r²SCAN+rVV10 gives adsorbed CpHf(NMe2)3 on an adsorbate-free Rh(111) surface (coverage 1.01 per nm², intact) (remark: partly dissociated, with a bond stretched by over 18%) a deformation energy of the adsorbate of 4.88 eV and an interaction energy of the deformed adsorbate and surface of -9.55 eV.